gaseous IrH(PF3)4 (name: hydridotetrakis(trifluorophosphine)iridium) was studied in ωB97M-V//ωB97X-D3(BJ), where its rms radius of the added electron's orbital at the anion equilibrium geometry equals 1.9 Å.
Within ωB97M-V//ωB97X-D3(BJ), gaseous SiF3(OPh) (name: trifluoro(phenoxy)silane) (remark: the ion is at best metastable) is found to have an rms radius of the added electron's orbital at the anion equilibrium geometry of 1.8 Å.
Within ωB97M-V//ωB97X-D3(BJ), gaseous GaMe(OMe)2 (name: dimethoxo(methyl)gallium) is found to have an rms radius of the added electron's orbital at the anion equilibrium geometry of 2.1 Å.
Within ωB97M-V//ωB97X-D3(BJ), gaseous RuBr2(CO)3 (name: dibromotricarbonylruthenium) is found to have an rms radius of the added electron's orbital at the anion equilibrium geometry of 1.9 Å.
gaseous Ir(iPr-amd)(CO)2 (name: dicarbonyl(N,N'-diisopropylacetamidinato)iridium) was studied in ωB97M-V//ωB97X-D3(BJ), where its rms radius of the added electron's orbital at the anion equilibrium geometry equals 2.3 Å.
gaseous HfF4(PH3) (name: tetrafluoro(phosphine)hafnium) was studied in ωB97M-V//ωB97X-D3(BJ), where its rms radius of the added electron's orbital at the anion equilibrium geometry equals 2.2 Å.
Within ωB97M-V//ωB97X-D3(BJ), gaseous Ru(CO)(PMe3) (name: carbonyl(trimethylphosphine)ruthenium) is found to have an rms radius of the added electron's orbital at the anion equilibrium geometry of 2.1 Å.
gaseous RhBr(CO)3 (name: bromotricarbonylrhodium) was studied in ωB97M-V//ωB97X-D3(BJ), where its rms radius of the added electron's orbital at the anion equilibrium geometry equals 2.1 Å.